DFT results

HSE06 gives a (100)-oriented surface of LaCoIrGe<sub>2</sub> (I-4m2, #119) (6.1 Å thick film) (remark: doubtful: it includes the strain energy of another functional's geometry) a surface energy per unit area of 1.71 J m⁻².
LAK gives a nanosheet of CdAt<sub>2</sub> (R-3m, #166) (layer count 2) an E<sub>vac</sub> − E<sub>CBM</sub> of 3.85 eV.
GAM gives a (001)-oriented film of ZrAgAl (thickness ≈ 11 Å, indices referred to the ordered cell, Au substituted for the outermost Ag) a calculated band gap of 0.00 eV.
N12 predicts that hafnium incorporated on the calcium sublattice (Hf<sub>Ca</sub>) (14-fold site) in SrCa<sub>8</sub>Mg<sub>4</sub> (C2/m, #12) (1 out of 16) has a density of states within about 0.4 eV of the Fermi energy of 1.140 states/eV per atom.
PBEsol+DMFT predicts that TaV5Rh2 (P-4m2) has a largest local d moment surviving at long times in the paramagnet of 0.205 μ_B and a largest unscreened (instantaneous) d-shell local moment of 1.901 μ_B.
PBEsol gives zirconium incorporated on the indium sublattice (Zr<sub>In</sub>) in La<sub>2</sub>ScInO<sub>6</sub> (P2<sub>1</sub>/c, #14) (1 out of 4) an energy of substitution of -3.38 eV.
PET-MAD-S 1.6 (machine-learned potential) predicts that BaTa<sub>2</sub>Se<sub>3</sub>S<sub>3</sub> (Cm, #8) has a bulk modulus of 39 GPa.
SOGGA predicts that a (11-20)-oriented surface of Ga<sub>4</sub>NP<sub>2</sub>Sb (P3m1, #156) (3.8 Å thick film) has an E<sub>vac</sub> − E<sub>CBM</sub> of 3.56 eV.